PBEsol ΔSCF on r2SCAN+rVV10 geometries gives a C atom (in a molecule with no bond to the surface; bonded to 3 H and Si; one of 3 alike) of intact adsorbed trimethyl(pyrrolidino)silane on α-cristobalite SiO2(101) with 4.9 single silanols per nm² (coverage 0.61 per nm²) (remark: its lab check passed, but had no case like this) a C 1s core-level binding energy (CLBE, from the surface's pre-adsorption vacuum level, aligned to one measured peak) of 289.62 eV.